Calculated properties

At the r²SCAN level, orthorhombic Cd3Mg4O7 (space group Imm2) (-1% axial strain in the [010] direction) shows an effective mass of electrons of 0.28 m_e.
According to mBJ, LiCuHgI4 (space group P222) has an effective mass of electrons of 0.37 m_e.